According to rev-vdW-DF2, an ordered monolayer of the carboxylic acid C19H38O2 (R-COOH → RCOO* + H*, R = octadecyl, H* on a surface anion) on bare rutile SnO2(110) (2.33 molecules per nm², 1 per cell) (remark: this kind of calculation missed its lab check; sensitive to the slab's thickness; such changes were mostly too negative) has a WF shift vs. uncoated substrate (flat-band vacuum-level step) of -1.92 eV.

According to transition-state theory on r²SCAN+rVV10, the reaction La-O + NH3 → La-NH2 + H-O of one molecule with one La-O bond in La₂O₃ with an amorphous structure (one typical site with d(La–O) = 2.46 Å, CN(attacked La) = 7 O, CN(leaving O) = 4 La, ∠La–O–La = 104°, 106° and 135° to this bond) (remark: not checked against measurements; a learned potential made the glass; other bonds change too; the search is unsure in glasses with a metal; the attacked bond doesn't fully break; includes a lasting rearrangement of the glass; no tunnelling or back reaction) has a log10 per-bond rate (s⁻¹, equilibrated with 1 bar of gas, 400 °C) of 0.0 and a log10 per-bond rate (s⁻¹, equilibrated with 1 bar of gas, 900 °C) of 2.3.

At the PBEsol on r²SCAN geometries level, substitutional indium on the aluminum site (In(Al)) in Al₃Nb (I4/mmm) (lowest-energy inequivalent site) (remark: not checked against measurements) shows a solution energy of In relative to bulk In and bulk Al of 0.86 eV.

At the transition-state theory on r²SCAN+rVV10 level, the reaction Si-H* + InMe3 → Si-InMe2* + CH4 (ligand exchange on a hydrogen-ended surface) on 4H-SiC(0001):H, one H atom per outermost Si (simulation box cross-sectional area: 0.98 nm2) (remark: not checked against measurements; on the hexagonally stacked one of this polytype's two terraces) shows a log10(r/s⁻¹) per free site from the gas at 1 Torr and 100 °C of -17.7, a log10(r/s⁻¹) per free site from the gas at 1 Torr and 200 °C of -14.0, a log10(r/s⁻¹) per free site from the gas at 1 Torr and 300 °C of -11.6, a log10(r/s⁻¹) per free site from the gas at 1 Torr and 400 °C of -9.8, a lg(k/s⁻¹) for passage over the barrier from the adsorbed state at 100 °C of -10.0 and a lg(k/s⁻¹) for passage over the barrier from the adsorbed state at 200 °C of -5.2.

According to r²SCAN+rVV10 on rescaled r²SCAN geometries, S trapped at a vacancy of N in WN (Pm-3m) (S next to 4 W and 8 N, including the vacancy's formation, S taken from H2S with release of H2, removed N referred to the pure element) (remark: not checked against measurements) has a heat of solution without zero-point correction of 2.74 eV and a solution energy E_sol with r²SCAN ZPE of 2.68 eV.

According to HSE06 on r²SCAN geometries, an O atom (bonded to 4 In at 2.08 to 2.58 Å) in amorphous In-Zn oxide (In:Zn = 5:1) (defect-free, quenched sample 7) (remark: such values missed their lab check; a learned potential made the glass) has a ¹⁷O QCC (C_Q) of 4.71 MHz.

According to RPBE on rescaled r²SCAN geometries, Ti (P6₃/mmc) (remark: not checked against measurements) has a bulk ballistic G/A along [11-2-3] (T = 300 K) of 0.670 ×10¹⁵ S/m².

According to RPBE//rev-vdW-DF2, the dissociation of adsorbed Ir(EtCp)(cyclo[CH₂CH₂CHCHCH₂CHCHCH]) into adsorbed Ir(EtCp) and adsorbed cyclo[CH₂CH₂CHCHCH₂CHCHCH] on iridium(100) (remark: this method puts whole depositions too far uphill; an adsorbate's ring lies on the surface, and has nearly left its metal) has a reaction energy relative to isolated adsorbed species, without coadsorbate interactions of -1.78 eV.

At the PBEsol on r²SCAN geometries level, Al on Hf's site (2.9 Å into the amorphous HfO2 from the electrode's outer plane; nearest its centre are Al at 0.0 Å, O at 1.7 Å and O at 1.8 Å) in a stack of amorphous HfO₂ capacitor with Ti₃AlC(001) electrodes (remark: atoms' shifts narrowly missed their lab check; one small model of the interface; includes a wider rearrangement of the stack; the stack's own moments are left out) shows an initial-state O 1s BE with the defect minus that without it, for one atom 1.7 Å from the defect center of -0.12 eV, a defect-induced initial-state O 1s binding-energy shift for one atom 1.8 Å from the defect center (3rd highest value among 3 site types at that distance) of 0.07 eV, an initial-state O 1s core-level shift (CLS) in binding energy due to the defect for a single atom at 1.8 Å from its centre (2nd highest in value of 3 inequivalent sites there) of 0.15 eV, a defect-induced ΔE_B(O 1s) (initial state, one atom 1.8 Å from the defect center, highest of 3 distinct values there) of 0.56 eV, a change in Hf 4f binding energy on introducing the defect (initial-state model, single atom, lower in value of 2 kinds of site 3.1 Å from the defect centre) of 0.18 eV and an initial-state ΔBE(Hf 4f) due to the defect (single atom, higher ΔBE of 2 site types 3.1 Å from defect center) of 0.41 eV.

At the PBEsol ΔSCF on r²SCAN+rVV10 geometries level, an O atom (in HO3; bonded to 2 O) of reacted O3 (turned into HO3 (with H from the slab, on Ge)) on Ge(100)-(2×1):H with H–Ge–Ge–H dimers (0.78 nm⁻² coverage) (remark: other products may be lower; less sure, as electrons probably drifted into a level that the hole pulls down) shows a BE(O 1s) relative to E_vac of the surface prior to adsorption (single-line experimental calibration) of 538.72 eV.

According to optB88-vdW//rev-vdW-DF2, the reaction Cu(hfac)(cod)* → Cu(hfac)* + cod* on Al/Cu-terminated θ-CuAl2(101) (cod: 1,5-cyclooctadiene, hfac: hexafluoroacetylacetonate) (remark: this method puts whole depositions too far uphill) has a reaction energy relative to isolated adsorbed species, without coadsorbate interactions of -0.32 eV.

At the rev-vdW-DF2 level, the band of the O-H stretch of weakly hydrogen-bonded OH bonded to Si (the lower in wavenumber of 2 such; one mode per cell) at the reacting site before the step Al-O-H* + HfCl4 → Al-O-HfCl3* + HCl (earlier: AlMe3 monomer binds at O-H and loses Me as CH4, then H2O replaces the grafted group's Me with OH, releasing CH4 (twice)) on SiO₂(101) (α-cristobalite, 4.9 single silanols/nm²) (computational cell 1.6 nm² in area) shows a mean bond length ⟨r⟩ of the stretching bonds of 0.980 Å.

At the LAK on r²SCAN geometries level, a Zn atom (bonded to 4 O; 3.19 Å from the defect) at interstitial H (charge -1; as H on metal; nearest metals Zn at 1.7 Å, Zn at 1.8 Å, Zn at 2.9 Å, Zn at 2.9 Å and In at 3.1 Å) in amorphous In-Ga-Zn oxide (In:Ga:Zn = 5:1:6) (remark: such values missed their lab check; a learned potential made the glass; usually not the lowest form at this charge) shows a ⁶⁷Zn quadrupole coupling C_Q (eQV_zz/h) of 20.0 MHz.

At the DFT (r2SCAN) level, the gallium-titanium pair (Ga(Zr)–Ti(Zr)) in m-ZrO₂ (defect charge of -1) shows a net atomic charge from Bader analysis for one O atom 4.4 Å from the center of the defect of -1.32 e, a net atomic charge from Bader analysis for one Zr atom 4.8 Å from the center of the defect of 2.66 e and a net atomic charge from Bader analysis for one Zr atom 5.5 Å from the center of the defect of 2.66 e.

According to RPBE ΔSCF on r²SCAN+rVV10 geometries, a surface W atom (bonded to 10 W, and to 2 C and Hf of the adsorbate; 0.3 Å above the adsorbate-free surface's top heavy atom) beside intact adsorbed HfCp(NMe2)3 on bare (110)-oriented tungsten surface (0.88 nm⁻² coverage) (remark: its lab check passed, but had no case like this; partly dissociated, with a bond stretched by over 18%) has a W 4f7/2 core-level binding energy relative to E_F (calibrated against one experimental peak) of 31.58 eV and a XPS chemical shift of W 4f7/2 from the substrate component of 0.19 eV.

At the DFT (r2SCAN) level, chlorine trapped by the iridium vacancy in IrO₂ (P4₂/mnm) (Cl coordination: 4 O, incl. E_f(V_Ir) vs. elemental Ir, Cl source: Cl₂ gas) (remark: not checked against measurements) shows a heat of solution without zero-point correction of 6.13 eV and a heat of solution with zero-point correction of 6.16 eV.

At the r²SCAN+rVV10 level, an unsupported 6-cation-layer Hf₀.₅Zr₀.₅O₂ (101) slab cleaved from the tetragonal P42/nmc phase (indexed on a 3.6 × 3.6 × 5.2 Å cell, Hf and Zr in alternate planes, 1×2 cell, bare, doped with 1 Si for Hf per 90 Å² cell, dopants in the outermost cation layer at the face with the lower vacuum level before doping) (remark: not checked against measurements; the k-mesh can miss a band edge) shows a vacuum level minus VBM at the face whose vacuum level was higher before doping of 6.84 eV, an E_vac − E_VBM at the face with the lower vacuum level before doping of 7.12 eV, a χ, face with the higher vacuum level pre-doping of 2.79 eV, a χ, face with the lower vacuum level pre-doping of 3.07 eV and a theoretical band-gap energy (counting any surface states) of 4.05 eV.

According to rev-vdW-DF2, the band of the Si-H stretch of SiH bonded to three Si (3 modes per cell) at the reacting site after the step Si-H* + Hf(OMe)4 → Si-Hf(OMe)3* + MeOH on Si(100)-(2×1):H with one H bonded to each Si of every dimer (computational cell 1.2 nm² in area) (remark: the product may have lower forms) has an intensity-weighted band centre (harmonic) of 2057 cm-1.

According to PBEsol ΔSCF on r²SCAN+rVV10 geometries, a Si atom (in C6H15O3Si; bonded to 3 O, and to O of the surface) of reacted Si(OEt)4 (split into C6H15O3Si (on Hf and O) and C2H5O (on Hf)) on HfO₂(001) (monoclinic, clean surface) (0.95 nm⁻² coverage) (remark: not checked against measurements; the surface is metastable, as it has a lower form; other products may be lower) has a core-level Si 2p3/2 binding-energy shift (relative to Si bonded to 4 O in gaseous Si(OEt)4) of 1.27 eV.

At the r²SCAN on PBEsol geometries level, S on Ru's site at the basal ⟨a⟩ edge dislocation in Ru (P63/mmc) (Burgers vector 1/3⟨11-20⟩, line along ⟨1-100⟩, glide plane (0001), one defect per 9.3 Å of line) (remark: this method missed its lab check in other metals) shows a binding energy to the dislocation (positive = attractive) of 2.97 eV.

At the r²SCAN on PBEsol geometries level, randomly placed Ru atoms on Al sites in Al (Fm-3m) (12.0 per 100 lattice sites) shows a density of states at the Fermi level of 0.35 states/(eV atom).

At the DFT (r2SCAN) level, an O atom (bonded to 3 Ga; to 3 Ga and 1 Zn without the defect; 2.32 Å from the defect) at an O vacancy holding one H (charge +1; as H on metal; the missing O was bonded to 1 Ga and 3 Zn; nearest metals Zn at 1.6 Å, Ga at 2.3 Å, Zn at 2.5 Å, Ga at 3.0 Å and Zn at 3.2 Å) in amorphous phase of In-Ga-Zn-O with 1:3:6 cation stoichiometry (remark: not checked against measurements; a learned potential made the glass; without the cell's charged background, about 0.2 eV higher per unit of positive charge; with the core hole its sign may differ) shows an initial-state contribution to the O 1s binding energy shift from the average over O atoms in the defect-free film of 0.88 eV and an initial-state O 1s core-level binding energy shift relative to the same atom in the defect-free structure of 0.01 eV.

At the TASK level, a Ga dangling bond (backed by three N) with added NH2 near the interface of SiO2 on the polar faces of Al0.25Ga0.75N (0.6 Å into the Al0.25Ga0.75N from interface 1, the metal face, (0001), of Al0.25Ga0.75N against SiO2) (remark: one site in one model; one charge is only metastable; a lower structure may be missing; the passivant also bonds to other atoms; its depth differs with its charge; the same calculation in HSE06 missed its lab check) shows an E(+1/0) − E_V, with E_V of Al₀.₂₅Ga₀.₇₅N of -0.06 eV.

At the G0W0@ωB97X-D3(BJ)//ωB97X-D3(BJ) level, gaseous ZnMe2(NCMe) (name: (acetonitrile)dimethylzinc) (remark: not checked against measurements) shows a vertical ionization energy from occupied level 2 (counted from the HOMO, degenerate levels as one) of 10.1 eV, a vertical ionization energy from occupied level 3 (counted from the HOMO, degenerate levels as one) of 12.5 eV, a vertical ionization energy from occupied level 4 (counted from the HOMO, degenerate levels as one) of 12.8 eV, a vertical ionization energy from occupied level 5 (counted from the HOMO, degenerate levels as one) of 13.1 eV, a vertical ionization energy from occupied level 6 (counted from the HOMO, degenerate levels as one) of 13.2 eV and a vertical ionization energy from occupied level 7 (counted from the HOMO, degenerate levels as one) of 14.4 eV.

According to G0W0@ωB97X-D3(BJ)//ωB97X-D3(BJ), gaseous RuOF4 (name: tetrafluorooxoruthenium) (remark: not checked against measurements) has a vertical ionization energy from occupied level 7 (counted from the HOMO, degenerate levels as one) of 18.3 eV, a vertical ionization energy from occupied level 8 (counted from the HOMO, degenerate levels as one) of 18.4 eV, a vertical ionization energy from occupied level 9 (counted from the HOMO, degenerate levels as one) of 19.0 eV, a vertical ionization energy from occupied level 10 (counted from the HOMO, degenerate levels as one) of 19.3 eV, a vertical ionization energy from occupied level 11 (counted from the HOMO, degenerate levels as one) of 32.6 eV and a vertical ionization energy from occupied level 12 (counted from the HOMO, degenerate levels as one) of 36.6 eV.

At the harmonic transition-state theory on rev-vdW-DF2 level, the reaction cyclo[CH2CH2CH2CHCH]* → cyclo[CH2CH2CHCHCH]* + H* on Si/Ti-terminated Ti5Si3(0001) (remark: this method missed its lab check on barriers; the program warned about an electronic state) shows a lg(k_fwd/s⁻¹) at 200 °C of 6.9, a lg(k_fwd/s⁻¹) at 300 °C of 7.9, a lg(k_fwd/s⁻¹) at 400 °C of 8.7, a common logarithm of the rate constant of the back reaction in s⁻¹ per site, at 300 °C and unit coverages of 0.2 and a base-10 logarithm of the reactive sticking coefficient at 300 °C of 0.0.

According to RPBE on r²SCAN+rVV10 geometries, a ferroelectric Pca2_1 ZrO₂(001) film sandwiched between Cr(110) electrodes under short-circuit conditions (ferroelectric thickness 8 cation layers, mismatch strain applied to the bcc Cr metal, abrupt junctions, one domain, P referred to centrosymmetric cubic fluorite) (remark: not checked against measurements) has an internal electric field along the film normal (positive along the polarization) of -0.8 MV/cm.

According to HSE06 ΔSCF on r²SCAN geometries, a Zn atom (with a share of the trapped electrons; neighbours O at 1.98, 2.06 and 2.22 Å; nearest metal Ga at 2.49 Å; 3.62 Å from the defect) at an O vacancy holding one H (charge -1; as H on metal; the missing O was bonded to 2 Ga and 1 Zn; nearest metals Ga at 1.7 Å, Zn at 2.0 Å, Ga at 2.5 Å, Zn at 3.0 Å and Ga at 3.1 Å) in non-crystalline Ga-Zn oxide of metal composition Ga:Zn = 2:1 (remark: not checked against measurements; a learned potential made the glass; metals trap two of the electrons; without the cell's charged background, about 0.2 eV higher per unit of positive charge) has an E_B(Zn 2p) − ⟨E_B(Zn 2p, defect-free film)⟩ of -0.02 eV.

According to r²SCAN-D4//ωB97X-D3(BJ), the removal of one hydrogen atom from an isolated AsH₂(NiPr₂) molecule to leave AsH(NiPr₂) (remark: not checked against measurements) has a D_0 of 2.63 eV.

At the r²SCAN+rVV10 level, two parallel GaSe layers in AbbA AbbA registry (biaxial strain of +2%, stacking sequence read from the bottom up, capital letters denote anions) (remark: not checked against measurements) shows an E_rel (reference: AbbA BccB stacking) of 73.01 meV per unit cell and an interlayer spacing d (between the facing atomic planes) of 3.977 Å.

At the r²SCAN-D4//ωB97X-D3(BJ) level, the gas-phase dissociative ionization e⁻ + LaPhCl2 → LaPhCl⁺ + Cl + 2 e⁻ (remark: not checked against measurements) shows a thermodynamic threshold energy at 0 K of 10.56 eV.

At the DLPNO-CCSD(T)/CBS//B3LYP-D4 plus ωB97M-V/SMD solvation level, the aqueous cleavage of the Si-C bond of SiF3-CH2OH (a cluster model of a low-k film, as made or after a plasma) by water (3 further explicit waters, in pure water, associative path) (remark: this method missed its lab check) shows a ΔG‡ at 25 °C (maximum rise in G from the reactants or any prior minimum) of 146.2 kJ mol⁻¹ and a per-bond log10 TST rate (rate in s⁻¹) in water alone at T = 25 °C of -12.8.